Crystal, System, Method, Remark, Result
a free-standing (001) film of 6 cation layers cut from tetragonal (P42/nmc) Hf0.5Zr0.5O2, "indexed on a 3.6 × 3.6 × 5.2 Å cell, Hf and Zr in alternate planes, with 1 HF taken up on each face per 26 Å² cell", r2SCAN on r2SCAN+rVV10 geometries, "not checked against measurements; the film left that phase as it relaxed, and what it became depends on the search", "slab energy in excess of the bulk crystal and free HF at 0 K, divided by the total area of both surfaces -0.178 J m⁻²; energy with respect to the bulk monoclinic (P21/c) phase and isolated HF at 0 K 66.2 meV per cation"
a free-standing (110) film of 16 cation layers cut from rock salt (Fm-3m) GaN, bare, r2SCAN on r2SCAN+rVV10 geometries, not checked against measurements; the film's outer layers changed phase, "surface excess energy per unit area relative to the parent crystal, averaged over both sides 0.727 J m⁻²; E − E_bulk(wurtzite, P63mc) 1000.8 meV per cation; vacuum-level difference ΔE_vac between the two sides (absolute value) 0.00 eV"
"t-HfO2 (001) slab in vacuum (P42/nmc, 6 cation layers)", "orientation given for a 3.6 × 3.6 × 5.2 Å bulk cell, each surface carrying 1 adsorbed HCl per 25 Å²", r2SCAN on r2SCAN+rVV10 geometries, "not checked against measurements; the film left that phase as it relaxed, and what it became depends on the search", "slab energy in excess of the bulk crystal and free HCl at 0 K, divided by the total area of both surfaces 0.170 J m⁻²"
"t-ZrO2 (110) slab in vacuum (P42/nmc, 2 cation layers)", "planes indexed in a 3.6 Å × 3.6 Å × 5.2 Å cell, no surface passivation, after in-plane cell relaxation, using pre-relaxation areas", PBEsol on r2SCAN+rVV10 geometries, "not checked against measurements; the film left that phase as it relaxed, and what it became depends on the search", "surface excess energy per unit area relative to the parent crystal, averaged over both sides 0.672 J m⁻²; energy with respect to the bulk monoclinic (P21/c) phase 633.4 meV per cation; vacuum-level difference ΔE_vac between the two sides (absolute value) 0.00 eV"